Calculations on an O atom (bonded to 1 In, 2 Ga and 1 Zn at 1.86 to 2.29 Å) in InGaZnO<sub>4</sub> (amorphous) (melt-quench model no. 5, without defects) with r²SCAN (remark: such values missed their lab check; a learned potential made the glass) yield a ¹⁷O QCC (C_Q) of -3.31 MHz and an EFG tensor asymmetry of 0.56. With HSE06 ΔSCF on r2SCAN+rVV10 geometries, we obtain for a Br atom (in Br3Hf; bonded to Hf; one of 2 alike) of reacted HfBr4 (split into Br3Hf (on O and Si) and Br (on Si)) on dried amorphous SiO2, with strained, exposed Si and 1.4 free OH per nm² (coverage 0.69 per nm²) (remark: not checked against measurements; one small patch, and a learned potential made the glass; the surface is metastable, as it has a lower form; other products may be lower) a Br 3d5/2 core-level shift with respect to Hf-bound Br in gaseous HfBr<sub>4</sub> of -1.68 eV.